{"formula": "the first transition state in the aqueous cleavage of the P-O bond of PO(OH)2-OSi(OH)3 (a cluster model of phosphosilicate glass) by F⁻", "case": "3 further explicit waters, etchant at 1 mol/L, associative path; at this point: P-F forms and H transfer", "xc": "B3LYP-D4/C-PCM", "distance between the central P and the leaving O [angstrom]": 1.644, "absolute value of the imaginary frequency [cm-1]": 215, "phosphorus–fluorine separation along the forming bond [angstrom]": 2.093, "forming bond–leaving group bond angle [degrees]": 169}
{"formula": "β-Si3N4(0001) with 6.0 NH2 and 6.0 NH per nm²", "case": "C atom (bonded to 3 H and C; one of 8 alike) of intact adsorbed Hf(OiPr)4, coverage 0.67 per nm²", "xc": "r²SCAN on r²SCAN+rVV10 geometries", "atoms-in-molecules (AIM) charge on C in the ground state [e]": 0.03, "Bader charge on core-ionised C, counting the hole's positive charge [e]": -1.09, "core-hole-induced increase in the adsorbate's Bader electron count (overestimates CT)": 0.07, "spread of the C 1s initial-state shifts across like atoms (highest minus lowest) [eV]": 0.25}
{"formula": "rhombohedral indium gallium zinc oxide (ZnInGaO4)", "sg": "R3m", "case": "substitutional vanadium on the gallium site", "xc": "HSE", "remark": "this method missed its lab check on levels", "full width at half maximum of the emission band at 300 K for electron capture at charge +2 [eV]": 0.72}
{"formula": "CH2CHCH adsorbed on (110)-oriented, Al/Ni-terminated NiAl after prior adsorption of 6.4 Al(CH3) per nm²", "case": "0.94 nm² surface supercell", "xc": "rev-vdW-DF2", "remark": "the layer rearranges into a higher form than its reference, and a lower one may exist; an adsorbed state may be short-lived", "q_ads (Bader) [e]": -1.58, "Δφ on adsorption [eV]": -0.12, "largest harmonic frequency of the adsorbed species [cm-1]": 3007}
{"formula": "a free-standing (110) film of 16 cation layers cut from zinc blende (F-43m) GaN", "case": "indexed on a 4.5 × 4.5 × 4.5 Å cell, bare", "xc": "r²SCAN+rVV10", "remark": "not checked against measurements", "cation layer 1 effective coordination number (layers numbered from the surface, mean of top and bottom)": 3.0, "cation layer 2 effective coordination number (layers numbered from the surface, mean of top and bottom)": 4.0, "cation layer 3 effective coordination number (layers numbered from the surface, mean of top and bottom)": 4.0, "cation layer 4 effective coordination number (layers numbered from the surface, mean of top and bottom)": 4.0, "cation layer 5 effective coordination number (layers numbered from the surface, mean of top and bottom)": 4.0, "cation layer 6 effective coordination number (layers numbered from the surface, mean of top and bottom)": 4.0}
{"formula": "isolated slab with 8 metal-atom layers built from bulk P42/nmc ZrO2 in the (112) orientation", "case": "reference cell for hkl: 3.6 × 3.6 × 5.2 Å, adsorbate loading per face: 2 H2O per 37 Å²", "xc": "one-shot HSE06 on r²SCAN+rVV10 orbitals and geometries", "remark": "not checked against measurements; it may have no barrier to the lower form; sensitive to the arrangement of H; only metastable; the k-mesh can miss a band edge", "electron affinity from the bulk CBM, averaged over both surfaces [eV]": 1.90}
{"formula": "calcium and titanium co-doped AlN, rocksalt phase, at 16.7% and 16.7% of the cation sites, respectively", "case": "cell and ions relaxed to zero stress, single Al32Ca8Ti8N48 SQS cell", "xc": "r²SCAN+rVV10", "cell volume normalised by the number of cation sites [Å^3]": 18.97}
{"formula": "3-atom Ru nanocluster on the Si(100)-(2×1) surface whose dimer atoms are each terminated by one Cl", "case": "minimum-energy geometry found, adsorbate–surface reaction allowed", "xc": "r²SCAN+rVV10", "remark": "this method missed its lab check; an atom lies within the surface; it reacts with the surface, and a lower structure may well be missing", "energy released per atom when isolated adatoms aggregate into the cluster (positive if exothermic) [eV]": 0.68, "formation energy per metal atom (reference: bulk metal) [eV]": 1.34, "energy released per atom on forming the adsorbed cluster from free gas-phase atoms (positive if exothermic) [eV]": 5.33}
{"formula": "orthorhombic molybdenum digermanide (MoGe2)", "sg": "Pnma", "case": "r2SCAN-optimized geometry with lattice parameters b < a < c", "xc": "r²SCAN + Boltzmann transport with a constant mean free path", "remark": "this method missed its lab check; a component's sign depends on the scattering that is assumed; the bands' parts of the mean Hall coefficient nearly cancel, so unequal scattering could change even its sign", "ordinary Hall effect (OHE) coefficient in a weak a-axis magnetic field at 295 K (negative for electrons) [×10⁻¹⁰ m³/C]": 36.9, "ordinary Hall effect (OHE) coefficient in a weak b-axis magnetic field at 295 K (negative for electrons) [×10⁻¹⁰ m³/C]": -49.4, "initial slope dρ_H/dB of the ordinary Hall resistivity at 295 K for B ∥ c (negative if electron-like) [×10⁻¹⁰ m³/C]": -12.9, "direction-averaged ordinary low-field Hall coefficient R_H at 295 K (negative for electrons) [×10⁻¹⁰ m³/C]": -8.46}
{"formula": "amorphous In-Zn mixed oxide with a molar In-to-Zn ratio of 5:1", "case": "O atom (bonded to 3 In and 1 Zn; 3.21 Å from the defect) at an O vacancy holding one H (charge +1; as H on metal; the missing O was bonded to 4 In and 1 Zn; nearest metals Zn at 1.9 Å, In at 2.4 Å, In at 2.6 Å, In at 2.8 Å and In at 2.8 Å)", "xc": "HSE06 on r²SCAN geometries", "remark": "such values missed their lab check; a learned potential made the glass", "¹⁷O C_Q [MHz]": -2.85}
{"formula": "gas-phase dissociation W(NtBu)2(NMe2) → W(NtBu)(NMe2) + NtBu", "xc": "r²SCAN-D4//ωB97X-D3(BJ)", "remark": "not checked against measurements; a ground state's spin is unsure", "bond dissociation energy at 0 K [eV]": 5.73}
{"formula": "cubic ordered Si0.5Ge0.5", "sg": "F-43m", "case": "recoil event initiated on the germanium sublattice, 144-atom simulation box at 0 K, 4 bonded Si neighbours, knock-on along [0.32 -0.48 1] at 26° to the direction towards one of them, Si atom 2.2 Å forward along the recoil axis and 1.1 Å off it", "xc": "r²SCAN molecular dynamics", "maximum kinetic energy of any atom other than the PKA at a recoil energy of 17.2 eV [eV]": 5.9}
{"formula": "Mn-doped stepped Mo(321) (one dopant atom on the Mo site 2.3 Å below the surface)", "xc": "RPBE on rescaled rev-vdW-DF2 geometries", "remark": "the same calculation in rev-vdW-DF2 missed its lab check on pure metals; reference state: its moment differs between functionals, so its structure may too", "seg. energy (ref. like site at depth 4.0 Å, negative favors this site) [eV]": -0.01}
{"formula": "BC* dissociation into B* and C* on the Si-terminated NbSi2(10-12) surface", "xc": "harmonic transition-state theory on optB88-vdW//rev-vdW-DF2", "remark": "the same calculation in rev-vdW-DF2 missed its lab check on barriers; the saddle has no imaginary mode on a rigid slab; the surface itself rearranges; the barrier may be too low, as DFT didn't follow the whole path", "log10 of the forward rate coefficient in s⁻¹ at 200 °C": -0.5, "log10 of the forward rate coefficient in s⁻¹ at 300 °C": 1.8, "log10 of the forward rate coefficient in s⁻¹ at 400 °C": 3.5, "log10 of the reverse rate coefficient in s⁻¹ per surface site at 300 °C, for unit coverages of the reacting species": 5.1}
{"formula": "the aqueous cleavage of the Hf-O bond of Hf(OH)3-OZr(OH)3 (a cluster model of doped or mixed HfO2) by H2O2 (keeping its O-O bond)", "case": "3 further explicit waters, etchant at 1 mol/L, a path on which the metal first binds the new group", "xc": "ωB97M-V/C-PCM//B3LYP-D4", "remark": "this method missed its lab check; the change with temperature is unreliable; the metal has fewer neighbors than in many solids, so may react far more easily than its film; the metal may hold too few waters; ωB97M-V's barriers on metals are below measured ones; forms with a further bridge, which can be much lower, were left out", "log10(k_Eyring/s⁻¹) per bond at 80 °C with 1 mol/L etchant": 3.9}
{"formula": "rock-salt MgO", "case": "(001) film at 0% biaxial strain, space group Fm-3m, pseudocubic axes a ≤ b", "xc": "r²SCAN+rVV10", "remark": "not checked against measurements", "unit cell parameter a [angstrom]": 4.187, "b-axis lattice constant [angstrom]": 4.187, "c lattice parameter [angstrom]": 4.187, "volume per f.u. [Å^3]": 18.35}